Task: estimate the GGA-PBEsol result for cubic Cs₂CuInCl₆ (No. 225).
Answer: volume 25.8 Å³/atom

Task: estimate the rigid-ion Morse (force field) result for GeSnO4 (P-421m).
Answer: volume 10.6 Å³/atom

Task: estimate the PET-MAD-S 1.6 (machine-learned potential) result for Ga2AlSbAs2 (I-4m2).
Answer: elastic constant C44 48.87 GPa, Poisson's ratio (Hill average) 0.248, Vickers hardness (empirical estimate) 5.657 GPa, longitudinal speed of sound in a polycrystal 4.783 km/s, transverse speed of sound in a polycrystal 2.768 km/s and elastic Debye temperature 313.7 K

Q: What does MACE-MPA-0 (machine-learned potential) give for SiGeS4 (P21)?
A: The volume is 25.1 Å³/atom.